DFT results

Q: What does r²SCAN give for La8Rh3Ir2 [C2/m]?
A: The stiffness coefficient c11 is 70.5 GPa, the stiffness coefficient c12 is 30.6 GPa, the stiffness coefficient c13 is 24.5 GPa, the stiffness coefficient c22 is 68.2 GPa, the stiffness coefficient c23 is 25.2 GPa and the stiffness coefficient c33 is 40.6 GPa.

Task: estimate the r²SCAN result for wolframite indium tantalate [P2/c].
Answer: stiffness coefficient c46 -10.9 GPa

Q: What does r2SCAN+rVV10 give for C16H12CdCl2N4O2 [C2/c]?
A: The stiffness coefficient c46 is -0.5 GPa.

Task: estimate the r2SCAN+rVV10 result for SrLa4Se5 [C2/m].
Answer: stiffness coefficient c46 -21.9 GPa

Task: estimate the r2SCAN+rVV10 result for Y4BiAs2Te [P2/m].
Answer: stiffness coefficient c44 62.7 GPa, stiffness coefficient c55 62.7 GPa, stiffness coefficient c66 49.2 GPa, stiffness coefficient c15 -20.4 GPa, stiffness coefficient c25 20.3 GPa and stiffness coefficient c35 -0.1 GPa

Task: estimate the r²SCAN result for YPd [Cmcm].
Answer: stiffness coefficient c44 37.3 GPa, stiffness coefficient c55 33.6 GPa and stiffness coefficient c66 26.1 GPa

Task: estimate the r²SCAN result for CaGe(PO4)2 [C2/m].
Answer: stiffness coefficient c46 -15.0 GPa

Task: estimate the r²SCAN result for MgTiB4 [P6/mmm].
Answer: stiffness coefficient c11 591 GPa, stiffness coefficient c12 40.9 GPa, stiffness coefficient c13 38.6 GPa, stiffness coefficient c33 364 GPa and stiffness coefficient c44 89.3 GPa

Task: estimate the r²SCAN result for Zr4Ta2C5 [C2/m].
Answer: stiffness coefficient c11 409 GPa, stiffness coefficient c12 105 GPa, stiffness coefficient c13 131 GPa, stiffness coefficient c22 452 GPa, stiffness coefficient c23 125 GPa and stiffness coefficient c33 414 GPa

Task: estimate the r²SCAN result for RbAuH4 [C2/c].
Answer: stiffness coefficient c46 3.6 GPa

Q: What does r2SCAN+rVV10 give for (H3O)UVO6 [P2_1/c]?
A: The stiffness coefficient c44 is 37.8 GPa, the stiffness coefficient c55 is 24.2 GPa, the stiffness coefficient c66 is 18.2 GPa, the stiffness coefficient c15 is 3.7 GPa, the stiffness coefficient c25 is 0.5 GPa and the stiffness coefficient c35 is -15.4 GPa.

Q: What does r2SCAN+rVV10 give for BaZn2Sb2 [Pnma]?
A: The stiffness coefficient c44 is 26.2 GPa, the stiffness coefficient c55 is 21.3 GPa and the stiffness coefficient c66 is 26.6 GPa.